Calculated properties

## non-crystalline In–Ga–Zn oxide with [In]:[Ga]:[Zn] = 2:3:1, O atom (neighbours Ga at 1.89 Å (which has 5 O), In at 2.12 Å (5 O), In at 2.34 Å (6 O), In at 2.42 Å (4 O); 2.52 Å from the defect) at an O vacancy (charge 0; the missing O was bonded to 2 In, 1 Ga and 1 Zn; nearest metals In at 1.9 Å, Ga at 2.2 Å, Zn at 2.4 Å, In at 2.8 Å and Ga at 3.5 Å)
r²SCAN with half a core hole results
remark: such values missed their lab check; a learned potential made the glass
shift in the O K-edge absorption threshold with respect to the same atom without the defect: -0.12 eV
shift of the intensity-weighted mean energy of the O K-edge absorption vs. the same atom with the defect absent: -0.54 eV

## amorphous gallium zinc oxide with an atomic Ga:Zn ratio of 2:1, O atom (of a hydroxyl; neighbours Ga at 1.94 Å (which has 5 O), Ga at 2.01 Å (5 O); H at 0.983 Å; 0.98 Å from the defect) at interstitial H (charge +1; as a hydroxyl; nearest metals Ga at 2.4 Å, Ga at 2.5 Å, Zn at 2.8 Å, Zn at 2.9 Å and Zn at 3.3 Å)
r²SCAN with half a core hole results
remark: such values missed their lab check; a learned potential made the glass; includes a lasting rearrangement of the glass
shift in the O K-edge absorption threshold with respect to the same atom without the defect: 2.32 eV
shift of the intensity-weighted mean energy of the O K-edge absorption vs. the same atom with the defect absent: 1.31 eV